Computed values

When the junction between Cd0.3125Zn0.6875Se and Zn0.125Mg0.875S0.3125Se0.6875 grown on Zn0.875Cd0.125Se(001) is calculated with HSE06 + SOC, the conduction band offset of Zn0.125Mg0.875S0.3125Se0.6875 with respect to Cd0.3125Zn0.6875Se is 0.647 eV, the valence band offset of Cd0.3125Zn0.6875Se with respect to Zn0.125Mg0.875S0.3125Se0.6875 is 0.918 eV, the calculated band gap of Cd0.3125Zn0.6875Se is 1.90 eV and the calculated band gap of Zn0.125Mg0.875S0.3125Se0.6875 is 3.47 eV.

When the junction between Mg0.4375Cd0.5625Te and Mg0.75Cd0.25Te grown on Hg0.3125Mg0.6875Te(001) is calculated with HSE06 + SOC, the conduction band offset of Mg0.75Cd0.25Te with respect to Mg0.4375Cd0.5625Te is 0.291 eV, the valence band offset of Mg0.4375Cd0.5625Te with respect to Mg0.75Cd0.25Te is 0.215 eV, the calculated band gap of Mg0.4375Cd0.5625Te is 1.97 eV and the calculated band gap of Mg0.75Cd0.25Te is 2.47 eV.

When the junction between β-Al1.25In0.25Ga0.5O3 and β-Ga2O3 grown on β-Ga2O3(001) is calculated with a dielectric-dependent hybrid + SOC, the conduction band offset of β-Ga2O3 with respect to β-Al1.25In0.25Ga0.5O3 is -0.651 eV, the calculated band gap of β-Al1.25In0.25Ga0.5O3 is 5.92 eV and the calculated band gap of β-Ga2O3 is 5.04 eV.

We ran HSE06 + SOC on In0.625Ga0.375As/In0.4375Al0.5625As on InP(001) and found that its conduction band offset of In0.4375Al0.5625As with respect to In0.625Ga0.375As is 0.676 eV, its valence band offset of In0.625Ga0.375As with respect to In0.4375Al0.5625As is 0.316 eV, its calculated band gap of In0.625Ga0.375As is 0.536 eV and its calculated band gap of In0.4375Al0.5625As is 1.53 eV.

We ran HSE06 + SOC on the junction between MgTe and Zn0.625Cd0.375Se0.0625Te0.9375 grown on Zn0.5Mg0.5Te(001) and found that its conduction band offset of Zn0.625Cd0.375Se0.0625Te0.9375 with respect to MgTe is -0.801 eV, its valence band offset of MgTe with respect to Zn0.625Cd0.375Se0.0625Te0.9375 is -0.697 eV, its calculated band gap of MgTe is 3.01 eV and its calculated band gap of Zn0.625Cd0.375Se0.0625Te0.9375 is 1.51 eV.

We ran HSE06 + SOC on the junction between Ga0.625Al0.375As and GaAs grown on GaAs0.8125Sb0.1875(001) and found that its conduction band offset of GaAs with respect to Ga0.625Al0.375As is -0.299 eV, its valence band offset of Ga0.625Al0.375As with respect to GaAs is -0.223 eV, its calculated band gap of Ga0.625Al0.375As is 1.61 eV and its calculated band gap of GaAs is 1.08 eV.

When the junction between MgTe0.3125Se0.6875 and CdS grown on InP(001) is calculated with HSE06 + SOC, the conduction band offset of CdS with respect to MgTe0.3125Se0.6875 is -1.29 eV, the valence band offset of MgTe0.3125Se0.6875 with respect to CdS is 0.705 eV, the calculated band gap of MgTe0.3125Se0.6875 is 2.68 eV and the calculated band gap of CdS is 2.09 eV.

When the junction between Ga0.6875Al0.3125Sb and GaSb grown on GaSb(110) is calculated with HSE06 + SOC, the conduction band offset of GaSb with respect to Ga0.6875Al0.3125Sb is -0.259 eV, the valence band offset of Ga0.6875Al0.3125Sb with respect to GaSb is -0.131 eV, the calculated band gap of Ga0.6875Al0.3125Sb is 0.983 eV and the calculated band gap of GaSb is 0.593 eV.

We ran HSE06 + SOC on the junction between InAs and Al0.1875In0.8125As grown on In0.75Al0.25As(001) and found that its conduction band offset of Al0.1875In0.8125As with respect to InAs is 0.254 eV, its valence band offset of InAs with respect to Al0.1875In0.8125As is 0.154 eV, its calculated band gap of InAs is 0.316 eV and its calculated band gap of Al0.1875In0.8125As is 0.723 eV.

When the junction between CdSe and Mg0.875Cd0.125Se grown on Hg0.5625Mg0.4375Se(110) is calculated with HSE06 + SOC, the conduction band offset of Mg0.875Cd0.125Se with respect to CdSe is 0.968 eV, the valence band offset of CdSe with respect to Mg0.875Cd0.125Se is 0.626 eV, the calculated band gap of CdSe is 1.38 eV and the calculated band gap of Mg0.875Cd0.125Se is 2.97 eV.

When the junction between Ga0.3125In0.6875As and Al0.625In0.375As grown on InP(001) is calculated with HSE06 + SOC, the conduction band offset of Al0.625In0.375As with respect to Ga0.3125In0.6875As is 0.800 eV, the valence band offset of Ga0.3125In0.6875As with respect to Al0.625In0.375As is 0.333 eV, the calculated band gap of Ga0.3125In0.6875As is 0.477 eV and the calculated band gap of Al0.625In0.375As is 1.61 eV.

When Hg0.0625Cd0.9375S0.3125Se0.5Te0.1875/In0.8125Al0.1875As on MgS0.5Te0.5(110) is calculated with HSE06 + SOC (remark: this method failed a lab check: barrier for electrons), the conduction band offset of In0.8125Al0.1875As with respect to Hg0.0625Cd0.9375S0.3125Se0.5Te0.1875 is -0.0807 eV.